At the PBEsol+D3(BJ) level, a hafnium dopant on a neptunium site in C15 Ir$_{2}$Np (site fraction 1/8) shows a density of states within about 0.4 eV of the Fermi level of 1.981 states/eV per atom, a spin polarisation near the Fermi level of 58.58 %, a net spin moment of the cell of 22 μB and a largest spin moment on one atom of 3.099 μB.

According to DFT-PBEsol, Sc4As3Se in Pm-3m has a density of states within about 0.4 eV of the Fermi level of 0.260 states/eV per atom.

At the DFT-PBEsol level, Ti substituting for Zr in ZrPd3Ge2 in Pmc21 (1 in 4) shows a density of states within about 0.4 eV of the Fermi level of 0.601 states/eV per atom.

At the HSE12s level, Ni$_{2}$CoMgC in P4/mmm shows a density of states within about 0.4 eV of the Fermi level of 0.337 states/eV per atom.

At the rVV10 level, a chlorine dopant on a sulfur site (site 2 of 3) in Mn$_{2}$TiS$_{6}$ in P$\bar{3}$m1 (site fraction 1/24) shows a density of states within about 0.4 eV of the Fermi level of 0.389 states/eV per atom, a spin polarisation near the Fermi level of -37.93 %, a net spin moment of the cell of 23.01 μB and a largest spin moment on one atom of 2.850 μB.

At the DFT-HSE06 level, a tin dopant on a platinum site in A15 PtV$_{3}$ in Pm$\bar{3}$n (site fraction 1/8) shows a density of states within about 0.4 eV of the Fermi level of 0.667 states/eV per atom.

According to DFT-PBEsol, P substituting for As (3-fold site) in MoNiAs in P-62m (1 in 9) has a density of states within about 0.4 eV of the Fermi level of 0.705 states/eV per atom.

According to DFT-HSE06, Cu4BiP10 in R3m has a density of states within about 0.4 eV of the Fermi level of 0.138 states/eV per atom.

According to optB88-vdW, Pb substituting for Tl in PdAgTl2Cl6 in Fm-3m (1 in 8) has a density of states within about 0.4 eV of the Fermi level of 0.258 states/eV per atom.

According to revTPSS, the neutral silver vacancy (site 4 of 5) in Sn$_{3}$Ag$_{12}$Mg in P4/mmm (supercell of 32 atoms) has a density of states within about 0.4 eV of the Fermi level of 0.327 states/eV per atom.

According to BLYP, neutral antisite zirconium on the germanium sublattice in TiZrGeSi$_{3}$ in C222$_{1}$ (supercell of 36 atoms) has a density of states within about 0.4 eV of the Fermi level of 0.437 states/eV per atom.

At the DFT-HSE06 level, the neutral oxygen vacancy (site 5 of 5) in Ti$_{4}$Sr$_{4}$O$_{11}$ in Pmm2 (supercell of 38 atoms) shows a density of states within about 0.4 eV of the Fermi level of 0.165 states/eV per atom, a spin polarisation near the Fermi level of 51.93 % and a largest spin moment on one atom of 0.374 μB.